Calculated properties

Task: estimate the DSH result for Al4As4SZn (R3m, no. 160).
Answer: calculated E_gap 2.3 eV

Q: What does WC give for AuPd7 (Fm-3m, no. 225)?
A: The calculated E_gap is 0.0 eV.

Task: estimate the MACE-MPA-0 (machine-learned potential) result for CMoW (Pca2_1, no. 29) (+1.6% [001] uniaxial strain, lateral dimensions fixed).
Answer: E(ε) − E(0) 4.791 meV atom⁻¹ and uniaxial tensile stress (negative in compression) 7.474 GPa

Task: estimate the vdW-DF-C09 result for In4Sb2SeSn (I-42m, no. 121).
Answer: arithmetic mean of the Voigt and Reuss shear moduli 16.90 GPa, Hill Young's modulus EH 44.39 GPa, elastic constant C11 54.00 GPa, elastic constant C12 33.33 GPa, elastic constant C13 31.88 GPa and elastic constant C33 54.86 GPa

Task: estimate the DFT (PBEsol) result for Ag2AlTi3 (P4/mmm, no. 123).
Answer: density of electronic states g(E) within roughly 0.2 eV on either side of the Fermi level 1.110 states/eV per atom, arithmetic mean of the Voigt and Reuss shear moduli 50.64 GPa, Hill Young's modulus EH 134.0 GPa, elastic constant C11 161.9 GPa, elastic constant C12 107.2 GPa and elastic constant C13 103.2 GPa

Q: What does r2SCAN meta-GGA give for Mn2Co3Si (P63/mmc)?
A: The heat of formation is -0.3 eV per atom.

Task: estimate the WC result for Cd3Se2Te3Zn2 (R3m, no. 160).
Answer: harmonic average of the effective mass of holes over crystal directions 0.179 m₀

Task: estimate the DFT (PBEsol) result for AuGaSe2 (P-4m2, no. 115).
Answer: volume per atom 24 Å³ per atom